Simulation summary

The band of the bend of OH bonded to three La (mixed with the bend of OH bonded to two La; the 4th highest in wavenumber of 6 such; 5 modes per cell) on hexagonal La₂O₃(0001) hydroxylated to 10.0 OH groups per nm² (cell area 1.2 nm²) was studied in r2SCAN+rVV10 (remark: such values missed their lab check in r2SCAN+rVV10; one of several forms of this termination), where its harmonic vibrational frequency of the band's lowest mode equals 588 cm⁻¹, its maximum harmonic wavenumber among the band's modes equals 678 cm⁻¹, its band position in the harmonic approximation with the electric vector perpendicular to the surface equals 645 cm⁻¹ and its harmonic vibrational wavenumber for polarisation in the surface plane equals 617 cm⁻¹.
Within r2SCAN+rVV10, the band of the O-H stretch of hydrogen-bonded OH bonded to Si (the higher in wavenumber of 2 such; 2 modes per cell) on amorphous SiO2 with 4.1 OH per nm² (1.5 nm² cell) (remark: such values missed their lab check in r2SCAN+rVV10; one small patch, and a learned potential made the glass) is found to have a harmonic vibrational frequency of the band's lowest mode of 3605 cm⁻¹, a maximum harmonic wavenumber among the band's modes of 3619 cm⁻¹, a band position in the harmonic approximation with the electric vector perpendicular to the surface of 3606 cm⁻¹ and a harmonic vibrational wavenumber for polarisation in the surface plane of 3611 cm⁻¹.
Within r2SCAN+rVV10, the band of the bend of GeH bonded to three Ge (4 modes per cell) at the reacting site after the step GeH4(g) → GeH3* + H* (at two bonded surface atoms (bare Ge and bare Ge)) on otherwise H-covered Ge(110) (1.4 nm² cell) (remark: the product may have lower forms) is found to have a harmonic vibrational frequency of the band's lowest mode of 566 cm⁻¹ and a maximum harmonic wavenumber among the band's modes of 578 cm⁻¹.
Within r2SCAN+rVV10, the band of the antisymmetric deformation of CH3 bonded to Si (mixed with the antisymmetric deformation of CH3 bonded to N; 6 modes per cell) at the reacting site after the step SiMe3(NMe2) → SiMe3* + NMe2* on bare α-Al2O3(0001) (1.4 nm² cell) (remark: such values missed their lab check in r2SCAN+rVV10; the product may have lower forms) is found to have a harmonic vibrational frequency of the band's lowest mode of 1416 cm⁻¹, a maximum harmonic wavenumber among the band's modes of 1474 cm⁻¹, a band position in the harmonic approximation with the electric vector perpendicular to the surface of 1465 cm⁻¹ and a harmonic vibrational wavenumber for polarisation in the surface plane of 1433 cm⁻¹.
The band of the C-H stretch of CH3 bonded to N (the higher in wavenumber of 2 such; 2 modes per cell) at the reacting site after the step N-H* + SiMe3(NMe2) → N-SiMe2(NMe2)* + CH4 on NH₂/NH-terminated β-Si₃N₄(0001) (6.0 NH₂ nm⁻², 6.0 NH nm⁻²) (cell area 1.5 nm²) was studied in r2SCAN+rVV10 (remark: such values missed their lab check in r2SCAN+rVV10; the product may have lower forms), where its harmonic vibrational frequency of the band's lowest mode equals 2984 cm⁻¹ and its maximum harmonic wavenumber among the band's modes equals 3004 cm⁻¹.
Within r2SCAN+rVV10, the band of the bend of SiH bonded to three Si (2 modes per cell) at the reacting site after the step SiH4(g) → SiH3* + H* (at two bonded surface atoms (bare Si and bare Si)) on otherwise H-terminated Si(110) (cell area 1.3 nm²) (remark: the product may have lower forms) is found to have a harmonic vibrational frequency of the band's lowest mode of 624 cm⁻¹ and a maximum harmonic wavenumber among the band's modes of 637 cm⁻¹.
Within r2SCAN+rVV10, the band of the torsion of OH bonded to Ga (the 2nd highest in wavenumber of 4 such; 2 modes per cell) on GaN(0001) with 0.75 ML OH and 0.25 ML H₂O on the top-layer Ga atoms (cell area 1.0 nm²) (remark: the slab has an unscreened polarization field) is found to have a harmonic vibrational frequency of the band's lowest mode of 521 cm⁻¹ and a maximum harmonic wavenumber among the band's modes of 528 cm⁻¹.
The band of the umbrella of CH3 bonded to Si (3 modes per cell) at the reacting site after the step O-H* + SiMe3(NMe2) → O-SiMe3* + HNMe2 on hydroxylated MgO(111), with 13.1 bridging OH per nm² (cell area 0.9 nm²) was studied in r2SCAN+rVV10 (remark: such values missed their lab check in r2SCAN+rVV10; the product may have lower forms), where its harmonic vibrational frequency of the band's lowest mode equals 1245 cm⁻¹, its maximum harmonic wavenumber among the band's modes equals 1260 cm⁻¹, its band position in the harmonic approximation with the electric vector perpendicular to the surface equals 1260 cm⁻¹ and its harmonic vibrational wavenumber for polarisation in the surface plane equals 1245 cm⁻¹.
Within r2SCAN+rVV10, the band of the antisymmetric deformation of CH3 bonded to Si (mixed with the antisymmetric deformation of CH3 bonded to Ru and Si; 2 modes per cell) at the reacting site before the step Cl* + SiMe3* → SiMe3Cl (earlier: SiMe3Cl dissociates at its bond to Cl) on clean Ru(0001) (cell area 1.0 nm²) (remark: such values missed their lab check in r2SCAN+rVV10) is found to have a harmonic vibrational frequency of the band's lowest mode of 1432 cm⁻¹ and a maximum harmonic wavenumber among the band's modes of 1440 cm⁻¹.
Within r2SCAN+rVV10, the band of the symmetric C-H stretch of CH3 bonded to Si (3 modes per cell) at the reacting site after the step O-H* + SiMe3(NMe2) → O-SiMe3* + HNMe2 on hydroxylated bixbyite In₂O₃(111) slab carrying 3.4 bridge-bonded OH per nm² (cell area 1.8 nm²) (remark: such values missed their lab check in r2SCAN+rVV10; noisy force constants; the product may have lower forms) is found to have a harmonic vibrational frequency of the band's lowest mode of 2966 cm⁻¹ and a maximum harmonic wavenumber among the band's modes of 2999 cm⁻¹.
Within r2SCAN+rVV10, the band of the antisymmetric deformation of GeH3 bonded to Si (2 modes per cell) at the reacting site after the step GeH4(g) → GeH3* + H* (at the two atoms of one dimer (bare Si and bare Si)) on clean Si0.5Ge0.5(001)-2×1 (2.5 nm² cell) (remark: the product may have lower forms) is found to have a harmonic vibrational frequency of the band's lowest mode of 874 cm⁻¹ and a maximum harmonic wavenumber among the band's modes of 879 cm⁻¹.
Within r2SCAN+rVV10, the band of the Hf-Cl stretch of Cl bonded to Hf (mixed with the motion of the slab's own bonds; 2 modes per cell) at the reacting site after the step Si-H* + HfCl4 → Si-HfCl3* + HCl on 4H-SiC(0001) with one Si–H bond at every outermost Si atom (cell area 1.0 nm²) (remark: the product may have lower forms; less sure, as it couples to atoms that were held) is found to have a harmonic vibrational frequency of the band's lowest mode of 366 cm⁻¹, a maximum harmonic wavenumber among the band's modes of 399 cm⁻¹, a band position in the harmonic approximation with the electric vector perpendicular to the surface of 388 cm⁻¹ and a harmonic vibrational wavenumber for polarisation in the surface plane of 372 cm⁻¹.
The band of the bend of SiH bonded to Ge and two Si (2 modes per cell) at the reacting site after the step SiH2Cl2(g) → SiHCl2* + H* (at the two atoms of one dimer (bare Si and bare Si)) on clean Si0.75Ge0.25(001)-2×1 (cell area 2.4 nm²) was studied in r2SCAN+rVV10 (remark: the product may have lower forms), where its harmonic vibrational frequency of the band's lowest mode equals 606 cm⁻¹ and its maximum harmonic wavenumber among the band's modes equals 619 cm⁻¹.
The band of the bend of OH bonded to two Hf (the higher in wavenumber of 2 such; 2 modes per cell) at the reacting site before the step O-H* + SiMe3(NMe2) → O-SiMe3* + HNMe2 on hydroxylated monoclinic HfO2(-111), with 2.3 terminal OH and 2.3 bridging OH per nm² (1.3 nm² cell) was studied in r2SCAN+rVV10 (remark: such values missed their lab check in r2SCAN+rVV10), where its harmonic vibrational frequency of the band's lowest mode equals 1080 cm⁻¹ and its maximum harmonic wavenumber among the band's modes equals 1088 cm⁻¹.